When ordered Mg0.5Cd0.5Se (Pmn2_1, #31) is calculated with HSE, the minimum optical phonon frequency ω_min at the Γ point (imaginary modes negative) is 37.88 cm⁻¹.